Calculated properties

Q: What does DFT (r2SCAN) give for tetragonal Al<sub>4</sub>AuBa<sub>2</sub>Ga<sub>3</sub> (P-4m2)?
A: The Ba 5d PDOS at E<sub>F</sub> (states/eV/Ba atom) is 0.44, the Au 5d PDOS at E<sub>F</sub> (states/eV/Au atom) is 0.12, the Ga 4s PDOS at E<sub>F</sub> (states/eV/Ga atom) is 0.032, the Ga 4p PDOS at E<sub>F</sub> (states/eV/Ga atom) is 0.32 and the Al 3p PDOS at E<sub>F</sub> (states/eV/Al atom) is 0.32.

Q: What does DFT (r2SCAN) give for orthorhombic Ge<sub>4</sub>Ni<sub>5</sub>Sr<sub>2</sub> (Fmmm)?
A: The Sr 4d PDOS at E<sub>F</sub> (states/eV/Sr atom) is 0.51, the Ni 3d PDOS at E<sub>F</sub> (states/eV/Ni atom) is 0.72, the Ge 4s PDOS at E<sub>F</sub> (states/eV/Ge atom) is 0.046 and the Ge 4p PDOS at E<sub>F</sub> (states/eV/Ge atom) is 0.50.